ωB97X-D3(BJ) gives the transition state of the gas-phase ligand exchange Ru(CH3)Cp(CO)2 + GeH4 → RuHCp(CO)2 + GeH3CH3 (singlet path, step 1 of 2) a germanium–carbon distance for the bond that the reaction forms of 2.80 Å and a Ge-C Mayer bond order (bond formed by the reaction) of 0.15.